TaWMoRu in F-43m by DFT-PBEsol → unit-cell edge length a 6.274 Å, volumetric mass density 15.11 g/cm^3, ⟨dNN⟩ 2.717 Å
BaLaGa2Ge2 in P-3m1 by PET-OMat-S (machine-learned potential) → lowest ω_opt(Γ) (< 0 if imaginary) 80.16 1/cm
tetragonal Y₃Sc₂GaN₆ in P4/mmm, No. 123 by DFT (LDA) (remark: doubtful: it includes the strain energy of another functional's geometry) → formation energy -1.79 eV/atom
hexagonal YNi₆P₄ in P-6m2, No. 187 by DFT-PBEsol → room-temperature resistivity 29.5 μΩ-cm
orthorhombic ordered Ta₁.₅Nb₂.₅Pt in Amm2, No. 38 by DFT-r2SCAN → formation energy -0.24 eV/atom
orthorhombic CsTlTaSI₅ in Imm2, No. 44 by MACE-MPA-0 (machine-learned potential) (remark: doubtful: it relaxed to a cell whose proportions differ from the given one's by over 8%) → atomic volume 48.4 Å³/atom
rhombohedral InAl₄N₂P₃ in R3m, No. 160, +1% biaxial strain in the (10-10) plane by r²SCAN+rVV10 (remark: doubtful: the gap is so narrow that the bands may be crossed or inverted) → computed energy band gap 0.02 eV
trigonal RbKZn₂Sb₂ in P-3m1, No. 164 by PET-OMat-S (machine-learned potential) → formation energy -0.38 eV/atom
hexagonal Ag₄CuAl₅ in P-6m2, No. 187 by LDA (VWN) → electronic DOS in a window of about ±0.2 eV centered on the Fermi energy 0.238 states/eV per atom
tetragonal Ti₄IrZn in P4/mmm, No. 123 by PET-OMat-S (machine-learned potential) → lowest ω_opt(Γ) (< 0 if imaginary) 104.1 1/cm
orthorhombic SrMgZn₂Ga in Imm2, No. 44 by PET-OMAD-S (machine-learned potential) → modulus of rigidity (Hill average) 19.97 GPa, E_VRH 52.29 GPa, isotropic Poisson ratio (VRH) 0.309, aggregate compressional wave velocity VP 3.848 km s⁻¹, polycrystalline transverse sound velocity 2.023 km s⁻¹, θD from the mean sound velocity 243.1 K
monoclinic BaSr₂Zn₃O₆ in C2, No. 5, at 1.5 GPa by DFT-r2SCAN (remark: without LO-TO splitting) → ω_max(Γ) 656 1/cm